Calculations on InGaTe3 [No. 9] with r2SCAN+rVV10 shifted to the HSE06 gap yield a static refractive index n(0) of 3.07, a clamped-ion dielectric permittivity ε(∞) of 9.45, a refractive index n (λ = 589 nm) of 3.81, a long-wavelength birefringence of 0.125, a Δn at 589 nm of 0.369 and a direct absorption edge (α = 1 μm⁻¹) of 1.63 eV.
With r2SCAN shifted to the HSE06 gap, we obtain for cubic Rb2KYF6 a static refractive index n(0) of 1.41, a clamped-ion dielectric permittivity ε(∞) of 1.99, a refractive index n (λ = 589 nm) of 1.42, an Abbe number Vd of 95, a direct absorption edge (α = 1 μm⁻¹) of 8.32 eV and a calculated offset of the absorption onset above the band gap of 0.08 eV.
With r2SCAN shifted to the HSE06 gap, we obtain for Li4(OH)3I [No. 11] a static refractive index n(0) of 1.61, a clamped-ion dielectric permittivity ε(∞) of 2.58, a refractive index n (λ = 589 nm) of 1.63, a long-wavelength birefringence of 0.021, a Δn at 589 nm of 0.021 and an Abbe number Vd of 36.
With r2SCAN shifted to the HSE06 gap, we obtain for Rb3Ca2BiO6 [No. 12] a static refractive index n(0) of 1.88, a clamped-ion dielectric permittivity ε(∞) of 3.55, a refractive index n (λ = 589 nm) of 1.94, a long-wavelength birefringence of 0.055, a Δn at 589 nm of 0.064 and an Abbe number Vd of 18.
Calculations on RbNaI2 [No. 166] with r2SCAN+rVV10 shifted to the HSE06 gap yield a static refractive index n(0) of 1.77, a clamped-ion dielectric permittivity ε(∞) of 3.15, a refractive index n (λ = 589 nm) of 1.82, a long-wavelength birefringence of 0.008, a Δn at 589 nm of 0.010 and an Abbe number Vd of 26.
With r2SCAN+U shifted to the HSE06 gap, we obtain for Fe2Mo3O12 [No. 60] a static refractive index n(0) of 1.98, a clamped-ion dielectric permittivity ε(∞) of 3.91, a refractive index n (λ = 589 nm) of 2.05, a long-wavelength birefringence of 0.017, a Δn at 589 nm of 0.021 and an Abbe number Vd of 18.
With r2SCAN shifted to the HSE06 gap, we obtain for Eu3P6O6N8 [No. 147] a static refractive index n(0) of 1.88, a clamped-ion dielectric permittivity ε(∞) of 3.53, a refractive index n (λ = 589 nm) of 1.91, a long-wavelength birefringence of 0.018, a Δn at 589 nm of 0.021 and an Abbe number Vd of 41.
With r2SCAN+rVV10 shifted to the HSE06 gap, we obtain for Rb3KTl2Br6 [No. 12] a static refractive index n(0) of 1.79, a clamped-ion dielectric permittivity ε(∞) of 3.19, a refractive index n (λ = 589 nm) of 1.83, a long-wavelength birefringence of 0.008, a Δn at 589 nm of 0.010 and an Abbe number Vd of 24.